Computed values

Compound & Case & Functional & Remark & Result \\
\hline
Pt(CH$_{3}$)$_{2}$(CO)$_{2}$(ad) + H(ad) → Pt(CH$_{3}$)(CO)$_{2}$(ad) + CH$_{4}$(ad) on PtSi(011) (Si termination, b < a < c) & - & rev-vdW-DF2 & this method puts whole depositions too far uphill & reaction energy for separately adsorbed reactants and products -0.35 eV \\
O-deficient, Be-doped monoclinic Hf$_{0.5}$Zr$_{0.5}$O$_{2}$ (P21/c), 6.25% of cation sites holding Be and 3.12% of O sites empty for charge neutrality & unstressed, disorder represented by a single Hf$_{15}$Zr$_{15}$Be$_{2}$O$_{62}$ quasirandom cell & hybrid DFT (HSE06) & not checked against measurements & theoretical bandgap energy (counting any defect levels) 5.42 eV \\
CHC(a) → C2(a) + H(a) on the (110) face of CsCl-prototype RuSi terminated by both Ru and Si & - & RPBE//rev-vdW-DF2 & the surface itself rearranges & barrier height from the adsorbed reactant to the transition state 1.60 eV \\
the gas-phase dissociative electron attachment e⁻ + SnH2Ph → SnH2⁻ + Ph & - & PBE0-D3(BJ)//ωB97X-D3(BJ) & not checked against measurements & 0 K thermochemical limit for the reaction 0.94 eV \\
C$_{2}$H$_{5}$ adsorbed on Al/Ir-terminated IrAl(110) & in-plane cell area 1.02 nm² & r2SCAN+rVV10//rev-vdW-DF2 & not checked against measurements & adsorbate formation energy averaged over the layer, 1.0 nm⁻², with chemical potentials set by CH$_{4}$(g) and H$_{2}$(g) 1.11 eV; adsorbate formation energy averaged over the layer, 2.0 nm⁻², with chemical potentials set by CH$_{4}$(g) and H$_{2}$(g) 1.08 eV; adsorbate formation energy averaged over the layer, 2.9 nm⁻², with chemical potentials set by CH$_{4}$(g) and H$_{2}$(g) 1.07 eV; adsorbate formation energy averaged over the layer, 3.9 nm⁻², with chemical potentials set by CH$_{4}$(g) and H$_{2}$(g) 1.09 eV; adsorbate formation energy averaged over the layer, 4.9 nm⁻², with chemical potentials set by CH$_{4}$(g) and H$_{2}$(g) 1.08 eV; adsorbate formation energy averaged over the layer, 5.9 nm⁻², with chemical potentials set by CH$_{4}$(g) and H$_{2}$(g) 1.10 eV \\
O-deficient, Sc-doped monoclinic Hf$_{0.5}$Zr$_{0.5}$O$_{2}$ (P21/c), 6.25% of cation sites holding Sc and 1.56% of O sites empty for charge neutrality & in-plane cell vectors of the polar phase's (111) plane scaled by +3% biaxial strain, own orientation of lowest energy, one special quasi-random Hf$_{15}$Zr$_{15}$Sc$_{2}$O$_{63}$ cell & r2SCAN+rVV10 & - & crystallographic density 7.854 g/cm³; effective polar phonon frequency 336 cm^-1 \\
aqueous cleavage of the Si-H bond of Si(OH)-H on an edge of a ten-atom cage cut from silicon and capped with H, as on a (100) face (a cluster model of silicon) by HF2⁻ & 3 added explicit waters, c(etchant) = 1 mol/L, along the associative path & LC-ωPBE-D3(BJ)/SMD//B3LYP-D4 & this method missed its lab check & effective activation Gibbs energy at 25 °C (maximum rise above the lowest preceding minimum, reactants included) 79.7 kJ/mol; log10 of the pseudo-first-order Eyring rate constant per bond in s⁻¹ at 25 °C and 1 mol/L etchant -1.2 \\
SiN:H (amorphous, H content 20 at.%, model Si$_{44}$N$_{62}$H$_{26}$) & one Ne atom & rev-vdW-DF2 on r2SCAN+rVV10 geometries & not checked against measurements; the glass is a bond-switching model & ΔE$_{sol}$ (free gas → lowest-energy site, negative if exothermic, median over 5 cells) 0.03 eV \\
1T-PtSe$_{2}$-monolayer-supported Mo4 cluster & before reaction with the surface & HSE06+D3(BJ)//r2SCAN+rVV10 & the same calculation in r2SCAN+rVV10 missed its lab check; rests on an intact structure that is metastable against reacting with the surface; the program warned about an electronic state; the heaped form may be barely stable, or a saddle; the flat form isn't level & energy of the heaped or upright form less the flat-lying form -0.07 eV \\
glassy InGaZnO$_{4}$ & In atom (with a share of the trapped electrons; neighbours O at 2.06, 2.20 and 2.25 Å; nearest metal Zn at 2.48 Å; 4.01 Å from the defect) at interstitial H (charge -1; as a hydroxyl; nearest metals Zn at 2.2 Å, Zn at 2.4 Å, In at 2.8 Å, Ga at 2.9 Å and Zn at 3.1 Å) & DFT (r2SCAN) & such values missed their lab check, which had only other elements; a learned potential made the glass; metals trap two of the electrons, and in HSE06 such forms are almost never as stable as charge +1; includes a lasting rearrangement of the glass & ¹¹⁵In nuclear quadrupole coupling constant (C_Q) -420 MHz; electric field gradient asymmetry parameter 0.35 \\
GaN with the flat-layer hexagonal structure, held unbuckled & lattice-matched in plane to wurtzite (0001), biaxially strained by +3% & DFT (LDA) & not checked against measurements & unit-cell parameter a 3.247 Å; unit-cell parameter c 4.749 Å \\
pristine Ru(0001) & tricarbonyl(1,3-cyclohexadiene)ruthenium adsorbed on a full inhibitor layer of aniline (bound by aniline → C6H6N* + ½ H2; 1.9 per nm²), less one molecule per cell,, 1.57 nm² periodic slab, gas held at 10 Pa & transition-state theory on optB88-vdW//r2SCAN+rVV10 & not checked against measurements; with estimated vibrations & common logarithm of the fraction of sites occupied by the intact molecule at equilibrium at 250 °C, disregarding reactions 0.0 \\
non-crystalline TiO$_{2}$ with 4.1 surface OH groups per square nanometer & reaction [C5H7O2]* + HfCl4 → Cl* + [C5H7O2]HfCl3* at a full inhibitor layer of acetylacetone (enol) (bound by Hacac + OH* → C5H7O2* + H2O; 2.0 per nm²), less one molecule per cell,, A = 1.46 nm² per cell & optB88-vdW//r2SCAN+rVV10 & not checked against measurements; one patch of a glass that a learned potential made & reaction energy with the products still adsorbed, referenced to the separated reactants -1.20 eV \\
H interstitial in 2:2:1 (In:Ga:Zn) amorphous In-Ga-Zn oxide & N = 168 atoms, sample 2 & HSE06 + transition-state theory with r2SCAN prefactors & a learned potential made the glass; the activation energy is too high, to judge by measurements & log D (base 10, D in cm²/s) for the +1 charge state at 100 °C -20.3; log D (base 10, D in cm²/s) for the +1 charge state at 200 °C -16.2; log D (base 10, D in cm²/s) for the +1 charge state at 300 °C -13.5; log D (base 10, D in cm²/s) for the +1 charge state at 400 °C -11.7 \\
gaseous Zn(SMe)2 & name: bis(methanethiolato)zinc & ωB97X-D3(BJ) & - & E$_{ZPE}$ 2.143 eV \\
amorphous Si3N4 with 4.3 NH2 and 4.3 NH per nm² & (2,4-dimethylpentadienyl)(ethylcyclopentadienyl)ruthenium adsorbed, 1.16 nm² cell & transition-state theory on rev-vdW-DF2//r2SCAN+rVV10 & not checked against measurements; one patch of a glass that a learned potential made; the slab has a lower form & activation energy for molecular desorption from the Arrhenius equation at 250 °C 0.72 eV; log10 of the molecular desorption rate constant in s⁻¹ at 150 °C 9.5; log10 of the molecular desorption rate constant in s⁻¹ at 250 °C 11.2; log10 of the molecular desorption rate constant in s⁻¹ at 350 °C 12.3; log10 of the molecular desorption rate constant in s⁻¹ at 450 °C 13.0 \\
bare W(110) & ordered monolayer of the thiol C7H8S (R-SH → RS* + ½ H2, R = benzyl) & optB88-vdW on rev-vdW-DF2 geometries & this kind of calculation missed its lab check & packing density with the lowest energy per molecule among 3.54, 4.04 and 4.72 3.54 molecules/nm² \\
the gas-phase dissociative ionization e⁻ + SbH2I → SbHI⁺ + H + 2 e⁻ & - & PBE0-D3(BJ)//ωB97X-D3(BJ) & not checked against measurements & 0 K thermochemical limit for the reaction 10.70 eV \\
first intermediate in the aqueous cleavage of the B-O bond of B(OH)2-OSi(OH)3 (a cluster model of borosilicate glass) by water & 3 further explicit waters, in pure water, associative path; at this point: adduct & B3LYP-D4/C-PCM & - & interatomic distance r(B-O) for the bond to the departing group 1.437 Å \\
Ge-terminated Si(001)-(2×1), clean apart from the reaction site, with Ge as the top atomic layer & reaction In(CH3)2* → InCH3* + CH3* (decomposition of an adsorbed fragment; the group's CH3 moves to a surface Ge atom that is three or more bonds from its site, and its In atom bonds to a surface Ge atom that is two bonds from its site) at the two atoms of one dimer (Ge-In(CH3)2 and Ge-CH3), A = 2.36 nm² per surface cell & r2SCAN+rVV10 & not checked against measurements & ΔE to the best-site product found -0.92 eV \\
Rh/Cl/Rh sandwich with fcc (001) leads and an Cl coverage of 6.9 atoms/nm² & bottom layer named first, in-plane close-packed directions parallel & LAK + Landauer transport & the same calculation in r2SCAN missed its lab check on sharp joins of pure metals; an idealized interface & RA 0.522 fΩ m²; mean electron reflectivity 55.7 %; Landauer conductance per unit area 1.066 ×10¹⁵ S/m² \\
polar orthorhombic (Pca21) Hf$_{0.5}$Zr$_{0.5}$O$_{2}$ with In on 12.5% of the cation sites and Ta on 12.5% of the cation sites & stress-free, single Hf$_{12}$Zr$_{12}$In$_{4}$Ta$_{4}$O$_{64}$ special quasirandom structure, collective polarization reversal through the nonpolar tetragonal intermediate & DFT (LDA) & not checked against measurements & ferroelectric switching energy barrier 58.4 meV per formula unit; energy difference between the reversed and initial states at fixed dopant positions -0.7 meV per formula unit; P$_{s}$ = ΔP/2 along the c axis 55.9 μC/cm2 \\
hydrogen-covered silicon (001)-2×1 surface with its in-plane lattice parameter changed by +1.5% & neutral As atom on Si's site, A = 2.44 nm² per surface cell & r2SCAN+rVV10 & this method missed its lab check & segregation energy to the first (top) atomic layer from the 9th (negative = energetically favored) 0.28 eV; E(layer 2) − E(layer 9) -0.05 eV; energy change on moving the atom from the ninth to the third layer, between dimer rows 0.12 eV; energy change on moving the atom from the ninth to the third layer, beneath a dimer row -0.11 eV; segregation energy from layer 9 to layer 4 (between dimer rows), negative if favorable 0.09 eV; segregation energy from the ninth to the fourth atomic layer (under a dimer row), negative if favourable -0.03 eV \\
extra S atom at an in-layer interstitial site of free-standing ML 2H-WS$_{2}$ at 2% tensile biaxial strain & - & r2SCAN+rVV10 & the carrier is lower when delocalised; the same atoms are lower as another defect; one charge is never the lowest in HSE06 (negative U); an unsure charge correction; such values missed their lab check & E(-/2-) - E$_{VBM}$ 1.96 eV; E$_{CBM}$ - E(-/2-) -0.49 eV; defect level ε(-1/-2) with respect to the vacuum level -3.85 eV \\
dipolar dissociation (DD) channel e⁻ + Sb(OH)$_{2}$ → [OH]⁻ + [Sb(OH)]⁺ + e⁻ (gas phase) & - & ωB97M-V//ωB97X-D3(BJ) & not checked against measurements & 0 K thermochemical limit for the reaction 9.62 eV \\
free pair of neutral aluminum and tantalum atoms & lowest-energy electronic solution found, classical scattering integral over the repulsive part of the pair potential, energy as E$_{CM}$ & scalar-relativistic MP2 & not checked against measurements; less sure, as one determinant describes the pair poorly & transport cross section at 100 eV 3.88 Å²; transport cross section at 300 eV 2.33 Å² \\
one added water molecule (whole or as two hydroxyls) in amorphous In-Zn oxide (In:Zn = 5:1) & at a site beside a void where it rests at charge 0 as two hydroxyls, with O bonded to In at 2.25 Å, In at 2.33 Å, In at 2.36 Å, and O bonded to In at 2.18 Å, In at 2.28 Å, In at 2.35 Å & DD-PBE0 & a learned potential made the glass; not checked against measurements, and a related check on crystals missed; one site in one model & E(2 OH) − E(intact molecule) -1.22 eV \\
gas-phase reaction Co(CO)4 → Co(CO)3 + CO & - & PBE0-D3(BJ) & - & R(Co-C_LG) in the reactant, LG = leaving group 1.819 Å; Wiberg-Mayer bond order to the leaving group (total) 0.69; relaxed bond stiffness (inverse compliance) of the bond being cleaved 206 N/m; total Bader charge of the departing ligand in the reactant complex -0.13 e; D$_{e}$ to unrelaxed fragments 152 kJ/mol \\
non-crystalline Al$_{2}$O$_{3}$ with 7.2 surface OH groups per square nanometer & reaction benzotriazole → C6H4N3* + H* (by N-H scission), A = 1.11 nm² per cell & rev-vdW-DF2//r2SCAN+rVV10 & r2SCAN+rVV10 missed its lab check on barriers; a higher saddle may lie on the way; one patch of a glass that a learned potential made; other bonds change too; the slab has a lower form & transition-state energy referenced to the reactants at infinite separation -0.79 eV \\
substitutional Ga at the Ni site 2.1 Å below the Al/Ni-terminated NiAl(110) surface & - & r2SCAN+rVV10 on rescaled rev-vdW-DF2 geometries & the same calculation in rev-vdW-DF2 missed its lab check on pure metals & formation energy of substitutional Ga on the Ni site relative to GaH$_{3}$(g) − 3/2 H$_{2}$(g) and ferromagnetic Ni(s) -0.07 eV; E$_{segr}$ from a like site at 4.2 Å depth to this site (negative if exothermic) -0.43 eV \\
non-crystalline SiO$_{2}$ carrying 4.1 OH per nm² of surface & surface Si atom (bonded to 3 O, and to O of the adsorbate; 1.3 Å below the adsorbate-free surface's top heavy atom) beside reacted butanal (inserted into a surface Si-O bond), adsorbed at a surface density of 0.69 × 10¹⁴ per cm² & PBEsol ΔSCF on r2SCAN+rVV10 geometries & its lab check passed, but had no case like this; one small patch, and a learned potential made the glass; the surface is metastable, as it has a lower form; other products may be lower & Si 2p3/2 BE (vs. E$_{vac}$ of the adsorbate-free surface, one-point calibration to experiment) 108.71 eV; silicon 2p3/2 core-electron binding energy shift (ΔCEBE) from the same level in the substrate 0.12 eV \\
loss of one F atom from adsorbed SiF$_{2}$CH$_{3}$ to the surface, forming SiFCH$_{3}$* and F*, on Si-terminated NbSi$_{2}$(10-12) & - & RPBE//rev-vdW-DF2 & - & barrier height from the adsorbed reactant to the transition state 0.55 eV \\